Simulation summary

Q: What does vdW-DF3-opt2 give for the neutral V$_{La}$ defect in MgLaPtGe$_{2}$ in I-4m2 (25-atom cell)?
A: The electronic density of states near the Fermi level (within about 0.4 eV) is 0.339 states/eV per atom.